DFT results

Within ωB97X-D3(BJ), gaseous NF2Br⁻ (doublet, in loosely held pieces, anion of: bromodifluoroamine) is found to have a shortest N-F distance of 1.355 Å and a N-Br distance of 3.161 Å.